Task: estimate the HSE06 result for V2Fe (P-3m1) (remark: without LO-TO splitting).
Answer: highest phonon wavenumber at q = 0 (without LO–TO splitting) 327 cm⁻¹